With optPBE-vdW, we obtain for a neutral Mo-on-Ni antisite (next to 12 Ni) in MoNi7 (Fm-3m) (32-atom cell, Ni-rich) (remark: doubtful: it includes the strain energy of another functional's geometry) an energy of formation of -0.67 eV. Calculations on a neutral Sn-on-Pd antisite in PdSnS4 (C2/m) (36-atom cell, from the pure elements) with SevenNet-l3i5+D3(BJ) (machine-learned potential) yield an energy of formation of -0.62 eV. Calculations on the neutral In vacancy in BiInMg (F-43m) (24-atom cell, from the pure elements) with GGA-PBEsol (remark: doubtful) yield an energy of formation of 0.37 eV. Calculations on a neutral Ga self-interstitial in Ga12TiY3 (P4/mmm) (32-atom cell, from the pure elements) with HSE (remark: doubtful: it includes the strain energy of another functional's geometry) yield an energy of formation of 0.67 eV. Calculations on the neutral Te vacancy (site 2 of 4) in Sb6S2Te7 (P-1) (30-atom cell, from the pure elements) with vdW-DF-cx (remark: doubtful: it includes the strain energy of another functional's geometry) yield an energy of formation of 1.48 eV. Calculations on a neutral Sr-on-Ti antisite in Pd3TiSr2As4 (P-4m2) (40-atom cell, from the pure elements) with vdW-DF3-opt2 (remark: doubtful: it includes the strain energy of another functional's geometry) yield an energy of formation of 0.14 eV. Calculations on the neutral As vacancy (site 4 of 4) in Ga7P3As4 (Imm2) (28-atom cell, from the pure elements) with PET-MAD-S 1.6 (machine-learned potential) yield an energy of formation of 3.34 eV. With GGA-PBEsol, we obtain for a neutral C-on-As antisite in Ti4C2AsP (P-6m2) (32-atom cell, from the pure elements) an energy of formation of 3.20 eV. With HSE, we obtain for the neutral N vacancy (next to 4 Al and 2 Sc) in Al2InSc3N6 (P2/m) (24-atom cell, from the pure elements) (remark: doubtful: it includes the strain energy of another functional's geometry) an energy of formation of 3.92 eV. Calculations on the neutral Ca vacancy in Ir2Ti2Ca (I4/mmm) (25-atom cell, from the pure elements) with r2SCAN+SOC (remark: doubtful: it includes the strain energy of another functional's geometry) yield an energy of formation of 3.53 eV. Calculations on the neutral H interstitial in Ir4YGe6 (I-42m) (33-atom cell, from the pure elements) with HSE (remark: doubtful: it includes the strain energy of another functional's geometry) yield an energy of formation of 0.90 eV. With GGA-PBEsol, we obtain for the neutral Zn vacancy in ZnNi2IrSc4 (R-3m) (32-atom cell, from the pure elements) an energy of formation of 0.97 eV. Calculations on the neutral Ga vacancy (site 2 of 3) in Ga4AuPd3La2 (P-4m2) (30-atom cell, from the pure elements) with PET-OMat-S (machine-learned potential) yield an energy of formation of 1.36 eV. With HSE, we obtain for a neutral Ru-on-Al antisite (8-fold site) in Al3Fe2Ru (P4/mmm) (24-atom cell, from the pure elements) (remark: doubtful: it includes the strain energy of another functional's geometry) an energy of formation of 0.01 eV. Calculations on a neutral Mg-on-Sr antisite in Mg5Sr (P6/mmm) (72-atom cell, Mg-rich) with GGA-PBEsol yield an energy of formation of 0.90 eV. With GGA-PBEsol, we obtain for a neutral Bi-on-As antisite in Y3As2Bi (P-3m1) (24-atom cell, from the pure elements) an energy of formation of 1.60 eV. Calculations on the neutral Hf vacancy (site 2 of 3) in TiHf5N6 (P2/m) (24-atom cell, from the pure elements) with PET-MAD-S 1.6 (machine-learned potential) yield an energy of formation of 1.68 eV. Calculations on a neutral S-on-Hf antisite in HfAgYS4 (Imma) (28-atom cell, from the pure elements) with LDA (remark: doubtful: it includes the strain energy of another functional's geometry) yield an energy of formation of 6.68 eV. Calculations on the neutral Ba vacancy (14-fold site) in Al5GaSrBa4 (P-6m2) (33-atom cell, from the pure elements) with GGA-PBEsol yield an energy of formation of 1.75 eV. With rev-vdW-DF2, we obtain for the neutral H interstitial in Nb5Ge2Sb (I4/mcm) (32-atom cell, from the pure elements) (remark: doubtful: it includes the strain energy of another functional's geometry) an energy of formation of -0.46 eV. With PET-OMat-S (machine-learned potential), we obtain for the neutral Hf vacancy in NbHf2Te2 (I4/mmm) (25-atom cell, from the pure elements) (remark: doubtful: it includes the strain energy of another functional's geometry) an energy of formation of 3.18 eV. With r²SCAN, we obtain for a neutral Ti-on-Au antisite (site 2 of 5) in Au9Ti (C2/m) (30-atom cell, Au-rich) an energy of formation of 0.01 eV. Calculations on a neutral Ga-on-Al antisite (site 3 of 3) in In3Ga2Al3P8 (Pm) (32-atom cell, from the pure elements) with BEEF-vdW (remark: doubtful: it includes the strain energy of another functional's geometry) yield an energy of formation of 0.45 eV. With r2SCAN+rVV10, we obtain for the neutral S vacancy (site 4 of 4) in VMo2WS8 (P-6m2) (36-atom cell, from the pure elements) an energy of formation of 1.71 eV.